{"compound": "dititanium trioxide (Ti2O3)", "space_group": "Immm, No. 71", "system": "gap: own, wavelength: 380, thickness: 30", "method": "r²SCAN+U", "calculated optical absorption edge minus bandgap [eV]": 0.52, "calculated Kane energy at the minimum direct band gap [eV]": 0.00, "380 nm refractive index": 2.76, "optical birefringence at 380 nm": 0.542}
{"compound": "ordered BeSe0.8S0.2", "space_group": "P-4m2, No. 115", "method": "HSE06", "calculated minimum vertical gap between the valence and conduction bands [eV]": 3.17}
{"compound": "Mg6 Ni1 O8", "space_group": "Fm-3m, No. 225", "method": "r²SCAN+U", "B_0 [GPa]": 155}
{"compound": "CsScSnS4", "space_group": "C2/m", "method": "HSEsol", "static ε_r": 10.7}
{"compound": "Al2 Ga1 K1 P4 Sn1", "space_group": "P3m1, No. 156", "system": "(10-17) face", "method": "r²SCAN+rVV10", "remark": "may be polar", "surface energy [J/m²]": 0.91}
{"compound": "Mo1 N3 Re4", "space_group": "P-6m2, No. 187", "method": "r²SCAN, with independent particles", "film k at 365 nm": 2.52, "film RI at 365 nm": 3.92}
{"compound": "Co3 Ge1 Si5", "space_group": "Cmce, No. 64", "method": "r²SCAN", "median-to-maximum ratio of the plasma frequencies along the three principal axes": 0.99, "solar absorption efficiency of a flat surface [%]": 46, "luminous transmittance in daylight (10 nm film) [%]": 50, "plasmonic figure of merit −ε′/ε″ at 555 nm": 0.00, "R at 555 nm [%]": 29, "difference in %R between polarizations (λ = 555 nm) [points]": 1}
{"compound": "Na1 Pt2 S3", "space_group": "P63mc, No. 186", "method": "optB86b-vdW", "formation enthalpy [eV per atom]": -0.64}